Compound; System; Functional; Remark; Result
oxygen vacancy near the a-Al₂O₃/a-In₃GaZn₂O₈ interface; at a depth of 5.2 Å in amorphous Al₂O₃ from interface 2, 3-fold coordinated by Al; HISS; "one site in one model; one charge is only metastable; the defect moves or rebonds away from this site; a lower structure may be missing; the same calculation in HSE06 missed its lab check"; "E(+2/+1) − E_V, with E_V of amorphous In₃GaZn₂O₈ 6.06 eV; E(+2/0) − E_V, with E_V of amorphous In₃GaZn₂O₈ 4.72 eV"
V_O with added H near the a-HfO₂/a-In₃GaZn₂O₈ interface; distance from interface 1 into the amorphous In₃GaZn₂O₈: 0.5 Å; HISS; "one site in one model; a metastable level in HSE06; the passivant doesn't stay bonded at the defect; the same calculation in HSE06 missed its lab check"; "E(+3/+2) − E_V, with E_V of amorphous In₃GaZn₂O₈ 2.87 eV; E(+2/+1) − E_V, with E_V of amorphous In₃GaZn₂O₈ 1.49 eV"